First-principles data

PBEsol ΔSCF on r2SCAN+rVV10 geometries run on clean Rh(111) surface, surface Rh atom (bonded to 9 Rh, and to Ti and Br of the adsorbate; level with the adsorbate-free surface's top heavy atom; one of 4 alike) beside intact adsorbed TiBr4, 1.01 nm⁻² coverage (remark: its lab check passed, but had no case like this; partly dissociated, with a bond stretched by over 18%) finished: EB(Rh 3d5/2) (EF = 0, calibrated to one experimental line) = 307.15 eV, EB(Rh 3d5/2) − EB(substrate Rh 3d5/2) = -0.07 eV